{"compound": "NiVF6", "space_group": "R-3", "method": "GGA-PBEsol", "remark": "not the ground state", "magnetization M [Bohr magnetons per atom]": 0.37}
{"compound": "TiMoPtNi", "space_group": "Pmmm, #47", "system": "in the unit cell of VMoPtNi", "method": "r²SCAN", "magnetization M [Bohr magnetons per atom]": 0.02}
{"compound": "Ba4ZnCuO6", "space_group": "C2/m", "method": "PBEsol+SOC", "magnetization M [Bohr magnetons per atom]": 0.08}
{"compound": "MnCoPtNi", "space_group": "Pmmm, #47", "method": "GGA-PBEsol", "magnetization M [Bohr magnetons per atom]": 1.09}
{"compound": "VGaF6", "space_group": "R-3", "system": "+2.25% biaxial strain in the (0001) plane, other dimensions held", "method": "LDA+U", "magnetization M [Bohr magnetons per atom]": 0.25}
{"compound": "Fe2C", "space_group": "I4/mcm, #140", "method": "r2SCAN+rVV10", "magnetization M [Bohr magnetons per atom]": 1.45, "measured": "Fe2C (ε): saturation moment per atom 1.15 μB"}
{"compound": "Ge2MnSe4", "space_group": "R-3m, #166", "system": "under an applied pressure of 1 GPa", "method": "r2SCAN+rVV10", "magnetization M [Bohr magnetons per atom]": 0.52}
{"compound": "Mo2Co3Ag", "space_group": "P-6m2", "method": "r²SCAN", "magnetization M [Bohr magnetons per atom]": 0.67}
{"compound": "MnFe2Pd3", "space_group": "P4/mmm, #123", "system": "in the unit cell of MnFe2Co3", "method": "PBEsol+SOC", "magnetization M [Bohr magnetons per atom]": 1.70}
{"compound": "MnAl", "space_group": "P4/mmm, #123", "system": "under an applied pressure of 15 GPa", "method": "PBEsol+SOC", "magnetization M [Bohr magnetons per atom]": 0.89}
{"compound": "Cs2KCuF6", "space_group": "Fm-3m, #225", "system": "(111) plane strained biaxially by -2.4%, remaining dimensions unchanged", "method": "HSE", "magnetization M [Bohr magnetons per atom]": 0.20}
{"compound": "CuNiGe3O8", "space_group": "Cm, #8", "system": "(100) plane strained biaxially by -2.25%, remaining dimensions unchanged", "method": "BEEF-vdW", "magnetization M [Bohr magnetons per atom]": 0.15}